{"formula": "Hf₃ScAs₄", "sg": "I4/mmm, #139", "xc": "r2SCAN", "ħω_p [eV]": 5.27, "root mean square (RMS) electron velocity on the Fermi surface [×10⁵ m/s]": 7.60, "resistivity–mean free path product (ρλ) [×10⁻¹⁶ Ω m²]": 14.1, "minimum plasma frequency [eV]": 3.70, "maximum Drude plasma frequency [eV]": 5.90, "ρ0λ along the best axis [×10⁻¹⁶ Ω m²]": 11.6}